Simulation summary

formula & space group & system & method & remark & result \\
\hline
layer of adsorbed COD on the Ir(100) slab & - & 1.86 nm² cell, cod: 1,5-cyclooctadiene & rev-vdW-DF2 & not checked against measurements & mean adsorption energy per adsorbate (negative if bound) (0.5 per nm²) -2.88 eV; mean adsorption energy per adsorbate (negative if bound) (1.1 per nm²) -2.83 eV; mean adsorption energy per adsorbate (negative if bound) (1.6 per nm²) -2.67 eV; mean adsorption energy per adsorbate (negative if bound) (2.7 per nm²) -2.19 eV; mean adsorption energy per adsorbate (negative if bound) (3.2 per nm²) -1.95 eV \\
α-tin monoxide & - & hydrogen–fluorine complex (Hᵢ–F_{O}), charge 0, C2 but nearly C2v symmetry & RPBE at r2SCAN's lattice & - & mean distance from H to 2 Sn neighbours (for the defect's H) 1.939 Å; mean distance from F to 2 Sn neighbours (for the defect's F) 2.176 Å \\
amorphous oxide with a metal composition of In:Ga:Zn = 1:4:1 & - & Zn atom (bonded to 5 O; 3.54 Å from the defect) at interstitial H (charge +1; as a hydroxyl; nearest metals Ga at 2.3 Å, Zn at 2.3 Å, Ga at 2.4 Å, Ga at 2.5 Å and In at 2.8 Å) & r2SCAN & not checked against measurements; a learned potential made the glass; without the cell's charged background, about 0.2 eV higher per unit of positive charge; with the core hole its sign may differ & initial-state Zn 1s binding-energy shift (relative to its element's mean in the defect-free film) 0.14 eV; initial-state Zn 1s binding-energy shift (relative to the same atom without the defect) 0.12 eV \\
monoclinic hafnium oxide & - & hydrogen–tungsten complex (Hᵢ–W_{Hf}), charge +1, spin 1, about C1 symmetry, nucleus: O with 1 H at 0.98 Å, 1 W at 2.15 Å and 2 Hf at 2.20 to 2.25 Å, 2.15 Å from the atom with the most spin & DD-PBE0 on HSE06 geometries & - & isotropic ¹⁷O hyperfine coupling a 3.67 MHz; axial ¹⁷O hyperfine coupling b (A∥ = a + 2b) 0.96 MHz; quadrupole coupling eQVzz/h of ¹⁷O -5.95 MHz; net spin on the atom (in its Voronoi cell) 0.042 electrons \\
In_Ni in FM Ni(100) (site depth 1.7 Å) & - & - & BEEF-vdW on rescaled rev-vdW-DF2 geometries & the same calculation in rev-vdW-DF2 missed its lab check on pure metals & substitution energy (In taken from gaseous InH3 minus 3/2 H2, Ni returned to ferromagnetic solid Ni) -1.66 eV; segregation energy (from the like site 5.2 Å deep, negative if this site is favored) 0.07 eV \\
single Al adatom at a B-type step on Al(111) with 50% Ta in the edge row, at every other site & - & - & r2SCAN+rVV10 & the added element's arrangement is assumed & distance to the nearest Al atom (at the step's foot) 2.68 Å; magnitude of its Hirshfeld spin moment (at the step's foot) 0.00 μB \\
theta-TaN(0001) terminated by Ta & - & ordered monolayer of the thiol C4H10S (R-SH → RS* + ½ H2, R = butyl), 5.38 molecules per nm², 2 per cell & optB88-vdW on rev-vdW-DF2 geometries & not checked against measurements; the uncoated surface has a lower, rebuilt form & reaction energy per molecule (from the uncoated surface and the gas, negative if favourable) -2.97 eV \\
InGaZnO₄ (IGZO) & P2/m, No. 10 & oxygen–aluminum complex (Oᵢ–Al_{Zn}), with its cations ordered, net spin 0 μB at charge +1 and 1 μB at charge 0, in a metastable form at charge +1 & DD-r2SCAN & a lower electronic state was found; one charge is never the lowest (negative U); from an extrapolated curve; such values missed their lab check & relaxation energy (charge 0, from the geometry of charge +1) 3.88 eV; Huang Rhys factor (charge 0, from the geometry of charge +1) 100 \\
amorphous In-Zn mixed oxide with a molar In-to-Zn ratio of 1:3 & - & O atom (bonded to 1 In and 3 Zn; 2.96 Å from the defect) at an O vacancy with one H 3.5 Å away (charge -1; as H on metal; the missing O was bonded to 1 In and 3 Zn; the metals nearest to the vacant site are Zn at 1.5 Å, Zn at 2.0 Å, Zn at 2.1 Å, In at 2.1 Å and In at 3.5 Å) & r2SCAN & not checked against measurements; a learned potential made the glass; it may ionize in a larger cell; metals trap two of the electrons, and in HSE06 such forms are almost never as stable as charge +1; without the cell's charged background, about 0.2 eV higher per unit of positive charge; with the core hole its sign may differ & initial-state O 1s binding-energy shift (relative to its element's mean in the defect-free film) -0.28 eV; initial-state O 1s binding-energy shift (relative to the same atom without the defect) -0.18 eV \\
θ-alumina & - & nitrogen incorporated on the oxygen sublattice (N_{O}), on the O site with 3 Al neighbours at a mean 1.83 Å, net spin 0 μB at charge +3 and 1 μB at charge +2 & r2SCAN & it has rearranged away from the named sites; the same atoms are lower as another defect; one charge would lose its carrier to a band; such values missed their lab check & relaxation energy (charge +2, from the geometry of charge +3) 5.05 eV \\
interstitial O near the interface of amorphous SiO2 on amorphous InGaZnO4 & - & 1.8 Å into the amorphous SiO2 from interface 1, bonded to 2 Si at charge +2, bonded to 2 Si at charge -2, Fermi level at the VBM of amorphous InGaZnO4, against O2 molecules & r2SCAN & one site in one model; includes a wider rearrangement of the stack; the defect moves or rebonds away from this site; not converged with the cell's size; not checked against measurements & formation energy (charge +1) 1.62 eV \\
monoclinic HfO2(010) between TiN(001) electrodes & - & O atom (bonded to 2 Hf at 2.00 to 2.09 Å and 1 Ti at 2.02 Å; 2.7 Å from the defect's centre; 2.0 Å into the monoclinic HfO2(010) from the electrode's outer plane) at an O vacancy (2.2 Å into the monoclinic HfO2(010) from the electrode's outer plane) in a stack & PBEsol ΔSCF on r2SCAN geometries & atoms' shifts narrowly missed their lab check; one small model of the interface; the stack has a lower, rebuilt form; the oxide's binding energies are probably too high & core-level O 1s binding energy (from the Fermi level, calibrated to one measured line) 530.73 eV \\
clean gold (111) surface & - & ordered monolayer of the phosphonic acid C6H6F9O3P (R-PO(OH)2 → RPO3H* + ½ H2, R = 1H,1H,2H,2H-perfluorohexyl), 2.75 molecules per nm², 1 per cell & optB88-vdW on rev-vdW-DF2 geometries & not checked against measurements; without the herringbone reconstruction & reaction energy per molecule (from the uncoated surface and the gas, negative if favourable) -1.12 eV \\
SiOₓ glass (x = 1.5, simulated as Si₄₄O₆₆) & - & reaction Si-O + HCl → Si-Cl + H-O of one molecule with one Si-O bond, at one 1.66 Å bond picked for a low transition state, with the attacked Si bonded to 3 O and 1 Si, and the leaving O to 2 Si at an angle of 121° to the bond & r2SCAN on r2SCAN+rVV10 geometries & the same calculation in r2SCAN+rVV10 missed its lab check on reaction energies; the glass is a bond-switching model & reaction energy (from the free gas and the empty glass, negative if favourable) 0.52 eV \\
S on C's site near the interface of SiO2 on the polar faces of 4H-SiC & - & 1.2 Å into the 4H-SiC from interface 1, the Si face, (0001), of 4H-SiC against SiO2, at a site bonded to 4 Si & HISS & one site in one model; the same calculation in HSE06 missed its lab check & effective correlation energy U (charge +1) 0.04 eV \\
BeSe & F-43m & in shear on (111) along [-1-12], other stresses relaxed & r2SCAN & - & lowest phonon frequency (over a small supercell's wavevectors without the translations, negative if imaginary, at 28% shear strain) 2.46 THz \\
bulk LaCl₃ crystal & P63/m & etch reaction LaCl3(s) + 2 CF3COOH(g) → LaCl(CF3COO)2(g) + 2 HCl(g) & ωB97M-V//r2SCAN+rVV10 & only r2SCAN+rVV10 has a lab check's verdict & overall reaction energy per atom removed 3.30 eV \\
AlF adspecies on the Al termination of Ni₂Al₃(101̄1) & - & - & detailed balance with unit sticking on optB88-vdW//rev-vdW-DF2 & the same calculation in rev-vdW-DF2 missed its lab check on binding energies & log10 of the desorption rate constant in s⁻¹ (200 °C) -4.8; log10 of the desorption rate constant in s⁻¹ (300 °C) -1.2; log10 of the desorption rate constant in s⁻¹ (400 °C) 1.2 \\
near-interface V_O–H defect in the m-HfO₂(001)/a-SiO₂ stack & - & 0.7 Å into the monoclinic HfO2 from interface 1 & r2SCAN & one site in one model; shallow levels aren't counted; the passivant doesn't stay bonded at the defect; includes a wider rearrangement of the stack; its rebonding leaves an atom further out short of a bond; its depth differs with its charge & stable charge with the Fermi level at the VBM of monoclinic HfO2 3 e; stable charge with the Fermi level at the CBM of monoclinic HfO2 -1 e \\
the gas-phase ion-pair formation e⁻ + Nb(O)HEt2 → Nb(O)HEt⁻ (rearranged) + C2H5⁺ + e⁻ & - & - & CCSD(T)//ωB97X-D3(BJ) & not checked against measurements; some of this molecule's thresholds have a large triples correction & thermochemical threshold energy at 0 K 9.99 eV \\
CF₂ on the monoclinic ZrO₂(1̄11) facet, hydroxylated with 2.3 terminal and 2.3 bridging OH per nm² and carrying 2.3 H₂O per nm² & - & coverage 0.75 per nm², reacted: CHF2 (with H from the surface, on O and Zr) & rev-vdW-DF2//r2SCAN+rVV10 & not checked against measurements; other products may be lower & reactive adsorption energy from the gas (negative if exothermic) -3.16 eV \\
OH-terminated α-cristobalite SiO₂(101) with 4.9 single Si-OH groups per nm² & - & band of the O-H stretch of weakly hydrogen-bonded OH bonded to Si (the higher in wavenumber of 2 such; 2 modes per cell) at the reacting site before the step O-H* + Si(nPr)Cl3 → O-SiCl3* + C3H8, 1.6 nm² cell & rev-vdW-DF2 & such values missed their lab check in r2SCAN+rVV10 & harmonic wavenumber (intensity-weighted mean) 3622 cm-1 \\
amorphous LaAlO3 & - & one He atom, at one cell's lowest site, centred 2.49 Å from the nearest atom of the undisturbed glass, closest contact He to O 2.57 Å & PBE0-D3(BJ) on r2SCAN+rVV10 geometries & not checked against measurements; a learned potential made the glass; a lower site may be missing & solution energy (from the free gas, negative if bound) 0.21 eV \\
amorphous Ga-Zn mixed oxide with a molar Ga-to-Zn ratio of 5:1 & - & O atom (neighbours Ga at 1.87 Å (which has 4 O), Ga at 1.96 Å (5 O), Ga at 2.00 Å (4 O), Ga at 2.25 Å (5 O); 2.92 Å from the defect) at an O vacancy (charge +2; the missing O was bonded to 3 Ga; nearest metals Ga at 2.3 Å, Ga at 2.3 Å, Ga at 2.9 Å, Ga at 3.0 Å and Zn at 3.3 Å), 1 eV broadening, energy scale calibrated to ZnO's measured peak & r2SCAN with half a core hole & not checked against measurements; a learned potential made the glass; includes a lasting rearrangement of the glass & peak cross-section of the O K-edge absorption (1st of 2 peaks) 1.23 Mb; peak cross-section of the O K-edge absorption (2nd of 2 peaks) 0.98 Mb \\